Calculated properties

| Formula | Case | Method | Mean Er charge state from Bader partitioning, positive for electron loss [e] | Mean Zr charge state from Bader partitioning, positive for electron loss [e] | Mean O charge state from Bader partitioning, positive for electron loss [e] |
|---|---|---|---|---|---|
| polar Pca2₁ phase of ZrO2 with 6.25 cat.% Er and compensating vacancies on 1.56% of O sites | 0% biaxial strain relative to the polar phase's (001) plane, lowest-energy orientation for this phase, one Zr30Er2O63 SQS cell | r2SCAN+rVV10 | 2.20 | 2.69 | -1.35 |